Computed values

Ta7NbC8 (space group C2/m) was studied in PET-OMat-S (machine-learned potential), where its lowest optical phonon at the zone centre (negative if imaginary) equals 80.59 cm⁻¹.
Ni2PdIrSi4 (space group #6) was studied in PET-OMat-S (machine-learned potential), where its lowest optical phonon at the zone centre (negative if imaginary) equals 109.3 cm⁻¹.
Within PBEsol, AgCl (space group #141) is found to have a lowest optical phonon at the zone centre (negative if imaginary) of 19.43 cm⁻¹.
Ba4SbNbS8 (space group C2/m) was studied in SevenNet-l3i5 (machine-learned potential), where its lowest optical phonon at the zone centre (negative if imaginary) equals -84.10 cm⁻¹.
WO3 (space group #221) ((001) biaxial strain, ε = -0.5%) was studied in AM05, where its lowest optical phonon at the zone centre (negative if imaginary) equals -293.3 cm⁻¹.
ordered Cd0.5Zn0.5S0.5Se0.5 (space group #156) ((0001) biaxial strain, ε = -2.25%) was studied in Stillinger-Weber (force field), where its lowest optical phonon at the zone centre (negative if imaginary) equals 93.98 cm⁻¹.
PbLi8O6 (space group #148) was studied in PBE, where its lowest optical phonon at the zone centre (negative if imaginary) equals 162.3 cm⁻¹, its mean electronic relative permittivity equals 3.727 and its long-wavelength refractive index (mean over directions) equals 1.931.
Ge (space group #206) (P = 1 GPa) was studied in Tersoff (force field), where its lowest optical phonon at the zone centre (negative if imaginary) equals 112.5 cm⁻¹.
Within PBEsol, TiTe2 (space group Fd-3m) is found to have a lowest optical phonon at the zone centre (negative if imaginary) of 74.61 cm⁻¹.
Within PBE, AlBN2 (space group R3m) is found to have a lowest optical phonon at the zone centre (negative if imaginary) of 305.8 cm⁻¹.
Within PBE, PdPtSi (space group #216) is found to have a lowest optical phonon at the zone centre (negative if imaginary) of 171.0 cm⁻¹.
ordered Cd0.5Zn0.5S0.75Se0.25 (space group #156) (cell parameters taken from Mg2Zn2S3Se) was studied in PBE, where its lowest optical phonon at the zone centre (negative if imaginary) equals 27.23 cm⁻¹.